CoTa3S6 (P6322): calculated and measured properties

Lattice constant a
- calculated, DFT (PBEsol): 5.67 Å
- experiment: 5.74 Å (ordered 2s-NbS2 superstructure, X-ray powder diffraction)

Band gap
- calculated, DFT (r2SCAN): 0.00 eV
- calculated, r2SCAN+rVV10: 0.00 eV
- calculated, DFT (PBE): 0.00 eV
- calculated, RPBE: 0.00 eV
- calculated, LAK: 0.00 eV
- calculated, DFT (PBEsol): 0.00 eV
- calculated, hybrid DFT (HSE06): 0.00 eV
- experiment: 0 eV (metallic, no gap)

Lattice constant c
- calculated, DFT (PBEsol): 11.49 Å
- experiment: 11.932 Å (ordered 2s-NbS2 superstructure, X-ray powder diffraction)